{"compound": "gas-phase reaction Sc(OtBu)3 + NH3 → Sc(NH2)(OtBu)2 + tBuOH", "method": "PBE0-D3(BJ)", "remark": "not checked against measurements", "enthalpy change of the reaction at 298 K [kJ/mol]": 74.8, "entropy of reaction at 298 K and 1 bar [J/(mol K)]": 19}
{"compound": "oxidative addition of SiH2Cl2 to Rh(acac)(CO) to form Rh(SiH2Cl)(acac)Cl(CO) in the gas phase", "system": "acac: acetylacetonate", "method": "PBE0-D3(BJ)//ωB97X-D3(BJ)", "remark": "the same calculation in ωB97M-V missed its lab check on transition metals' reaction enthalpies", "ΔH of reaction at 298 K [kJ/mol]": -123.3}
{"compound": "the gas-phase reaction CF3CHO → CF3 + HCO", "method": "RPBE//PBE0-D3(BJ)", "remark": "not checked against measurements", "molar reaction enthalpy at 298 K [kJ/mol]": 294.8}
{"compound": "gas-phase reaction In(OiPr)3 + NH3 → In(NH2)(OiPr)2 + iPrOH", "method": "r2SCAN-D4//PBE0-D3(BJ)", "remark": "not checked against measurements", "enthalpy change of the reaction at 298 K [kJ/mol]": 31.2}
{"compound": "gas-phase abstraction pathway from Al(CH3)2Cl + H to Al(CH3)2 + HCl", "method": "CCSD(T)//ωB97X-D3(BJ)", "ΔH of reaction at 298 K [kJ/mol]": 83.4}
{"compound": "gas-phase reaction SiF3I → SiF3 + I", "method": "PBE0-D3(BJ)", "molar reaction enthalpy at 298 K [kJ/mol]": 320.7, "entropy of reaction at 298 K and 1 bar [J/(mol K)]": 135}
{"compound": "the gas-phase reaction Ge(OtBu)4 + H2S → Ge(OtBu)3(SH) + tBuOH", "method": "PBE0-D3(BJ)", "remark": "not checked against measurements", "enthalpy change of the reaction at 298 K [kJ/mol]": -4.0, "entropy of reaction at 298 K and 1 bar [J/(mol K)]": 54}
{"compound": "gas-phase reaction S(OEt)2 → S(OH)(OEt) + C2H4", "method": "PBE0-D3(BJ)", "remark": "not checked against measurements", "enthalpy change of the reaction at 298 K [kJ/mol]": 82.1, "entropy of reaction at 298 K and 1 bar [J/(mol K)]": 164}
{"compound": "gas-phase reaction BCl2(OEt) → BHCl2 + MeCHO", "method": "r2SCAN-D4//PBE0-D3(BJ)", "remark": "not checked against measurements", "enthalpy change of the reaction at 298 K [kJ/mol]": 203.0}
{"compound": "gas-phase reaction H2O2 → H2 + O2", "method": "ωB97M(2)//PBE0-D3(BJ)", "remark": "not checked against measurements", "molar reaction enthalpy at 298 K [kJ/mol]": 124.5}
{"compound": "the gas-phase reaction NbI5 + NH3 → NbI4(NH2) + HI", "method": "ωB97M-V//PBE0-D3(BJ)", "remark": "not checked against measurements", "enthalpy change of the reaction at 298 K [kJ/mol]": 16.2, "reaction free energy at 298 K and 1 bar [kJ/mol]": 14, "reaction free energy at 500 K and 1 bar [kJ/mol]": 11, "reaction free energy at 700 K and 1 bar [kJ/mol]": 8}
{"compound": "gas-phase insertion reaction of SiF2 with AlH(CH3)2 giving AlH(SiF2CH3)(CH3)", "method": "CCSD(T)//ωB97X-D3(BJ)", "ΔH of reaction at 298 K [kJ/mol]": -129.8}